First-principles data

Q: What does rSCAN give for tetragonal AgCd2TlSe4 in I-42m (remark: doubtful: it includes the strain energy of another functional's geometry)?
A: The formation energy is -0.5 eV per atom.

Q: What does MS-B86bl give for cubic Ca6ZrS8 in Fm-3m?
A: The formation energy is -2.1 eV per atom.

Task: estimate the LAK result for orthorhombic CSi9 in Imm2 (remark: doubtful: it includes the strain energy of another functional's geometry).
Answer: formation energy 0.1 eV per atom

Q: What does SOGGA give for monoclinic ordered AgGaSe1.5Te0.5 in C2?
A: The formation energy is -0.3 eV per atom.

Q: What does MACE-MPA-0 (machine-learned potential) give for orthorhombic Ti3MoCN in Imm2?
A: The formation energy is -0.8 eV per atom.

Task: estimate the PET-OMat-S (machine-learned potential) result for monoclinic Sn6S3SeTe2 in C2/m.
Answer: formation energy -0.4 eV per atom

Q: What does RPA@r2SCAN give for Hf2ZrSSe5 in P3m1?
A: The formation energy is -1.5 eV per atom.

Task: estimate the BEEF-vdW result for orthorhombic Au2AgAl in Immm (remark: doubtful: it relaxed to a cell whose proportions differ from the given one's by over 8%).
Answer: formation energy -0.2 eV per atom

Task: estimate the HSE06 hybrid DFT result for tetragonal CaPd2P2 in P4/mmm.
Answer: formation energy -1.0 eV per atom

Q: What does DFT (PBEsol) give for tetragonal Li3AgBr2 in I4/mmm?
A: The formation energy is -1.0 eV per atom.

Task: estimate the HSE06 hybrid DFT result for BaAuIn3 in I4mm.
Answer: formation energy -0.6 eV per atom

Task: estimate the r2SCAN+D3(BJ) result for rhombohedral Sc2PdAl3 in R-3m.
Answer: formation energy -0.8 eV per atom

Q: What does DFT-LDA give for hexagonal Sr3BPO3 in P63/mmc (remark: doubtful: it includes the strain energy of another functional's geometry)?
A: The formation energy is -2.6 eV per atom.

Q: What does HSE06 hybrid DFT give for cubic Rb2LiAsF6 in Fm-3m (remark: doubtful: it includes the strain energy of another functional's geometry)?
A: The formation energy is -2.6 eV per atom.

Task: estimate the BEEF-vdW result for triclinic BaK2HfSe3S in P1.
Answer: formation energy -1.6 eV per atom

Q: What does SOGGA give for VTaCN in P31m (remark: doubtful: it includes the strain energy of another functional's geometry)?
A: The formation energy is -0.7 eV per atom.

Q: What does HSE06 hybrid DFT give for tetragonal PbHg2ZnS4 in I-42m?
A: The formation energy is -0.4 eV per atom.

Q: What does HSE06+D3(BJ) give for monoclinic HfZrTiSeS5 in Cm?
A: The formation energy is -1.7 eV per atom.

Task: estimate the MACE-MPA-0 (machine-learned potential) result for Sc4PSb3 in Cmmm.
Answer: formation energy -1.0 eV per atom

Task: estimate the HSE06 hybrid DFT result for trigonal NaBiF6 in P312.
Answer: formation energy -2.2 eV per atom

Task: estimate the rSCAN result for hexagonal Y3AgAl5 in P-62m.
Answer: formation energy -0.6 eV per atom

Q: What does DFT (PBEsol) give for tetragonal AgCuZnSiTe4 in I-4?
A: The formation energy is -0.1 eV per atom.

Q: What does PET-MAD-S 1.6 (machine-learned potential) give for tetragonal Zr2PdAs3 in P-4m2?
A: The formation energy is -0.9 eV per atom.

Q: What does DFT (PBEsol) give for rhombohedral ordered InP0.25Sb0.75 in R3m?
A: The formation energy is -0.1 eV per atom.

Q: What does HSE06 hybrid DFT give for tetragonal MnAg3S4 in I-42m?
A: The formation energy is -0.1 eV per atom.

Q: What does OFR2 give for CuGePSe in R3m?
A: The formation energy is -0.2 eV per atom.

Q: What does r2SCAN meta-GGA give for trigonal Ca2MgTe3 in P-3m1?
A: The formation energy is -1.6 eV per atom.

Task: estimate the DFT (PBEsol) result for hexagonal HfTi2S3 in P-62c.
Answer: formation energy -1.6 eV per atom

Q: What does optB86b-vdW give for Y3ScO in Pm-3m?
A: The formation energy is -1.2 eV per atom.

Q: What does r2SCAN meta-GGA give for trigonal ordered NaLaS0.5Se1.5 in P3m1?
A: The formation energy is -2.0 eV per atom.

Q: What does DFT-LDA give for Y2ScAlO6 in R-3 (remark: doubtful: it includes the strain energy of another functional's geometry)?
A: The formation energy is -3.8 eV per atom.

Task: estimate the vdW-DF3-opt2 result for CsIrTe2 in P63/mmc.
Answer: formation energy -0.5 eV per atom